r2SCAN+D3(BJ) run on cadmium gallate in P-42m (remark: doubtful: it includes the strain energy of another functional's geometry) finished: energy of formation = -1.69 eV per atom [measured: CdGa2O4 (Fd-3m): formation enthalpy -324.1 kcal/mol (298 K)]
BEEF-vdW run on K2AlF6 in P-3m1 finished: energy of formation = -2.99 eV per atom
LDA run on Ti4CAs2N in P-3m1 (remark: doubtful: it includes the strain energy of another functional's geometry) finished: energy of formation = -1.28 eV per atom
MS2 run on Ti3AlCo4 in Im-3m (remark: doubtful: it includes the strain energy of another functional's geometry) finished: energy of formation = -0.61 eV per atom
LDA run on SrPdCd4 in F-43m (remark: doubtful: it includes the strain energy of another functional's geometry) finished: energy of formation = -0.21 eV per atom
PBEsol run on BaMgCu2 in R3m finished: energy of formation = 0.01 eV per atom
rev-vdW-DF2 run on Ti2MoAlC2 in P63mc finished: energy of formation = -0.70 eV per atom
PBEsol run on Cd2Cu2SiGe in P-6m2 finished: energy of formation = 0.19 eV per atom